Simulation summary

[r²SCAN+rVV10] cesium silver tantalum telluride Cs2AgTaTe4 [Fddd]: mean atomic volume = 40.3 Å3/atom
[HSE06] cesium thallium gallium telluride Cs2TlGaTe4 [C2/c]: computed smallest valence-to-conduction band separation at the same k-point = 1.41 eV, computed E_g (with SOC) = 1.23 eV
[Boltzmann equation in r²SCAN+rVV10] tantalum cobalt indium antimonide Ta2Co2InSb [P-4m2], temperature: 300: mean phonon thermal conductivity κ_ph at 300 K calculated using r2SCAN with van der Waals corrections = 19.7 W m⁻¹ K⁻¹, κ_lat along the lowest-conductivity axis (T = 300 K, BTE, r²SCAN) = 18.94 W m⁻¹ K⁻¹, ratio of largest to smallest principal lattice thermal conductivity at 300 K from the phonon Boltzmann equation at the r²SCAN level = 1.06, r2SCAN Boltzmann-equation mean phonon linewidth relative to frequency at 300 K = 0.55 %, proportion of κ_L due to wave-like phonon tunnelling at 300 K (Boltzmann equation, r2SCAN) = 0.49 %
[HSE06] silver nickel cobalt oxide AgNiCoO4 [P2/m], temperature: 300: HSE06 lattice thermal conductivity κ_lat in the c direction at 300 K from the phonon Boltzmann equation = 26.98 W m⁻¹ K⁻¹
[r²SCAN+rVV10] potassium magnesium bismuth selenide KMg2BiSe [P21/c], (100)-oriented surface: surface energy per unit area = 0.47 J/m²
[r²SCAN+rVV10] Au3Ge5P6 [I-43m]: mean atomic volume = 19.3 Å3/atom
[HSE06 with spin-orbit coupling where it matters, over all directions] hafnium tin sulfide HfSn2S4 [Pnma]: m_e* = 0.77 m_e
[r²SCAN] nickel beryllium silicide Ni4BeSi [C2/m], (100)-oriented surface, spin polarisation off: vacuum work function = 4.91 eV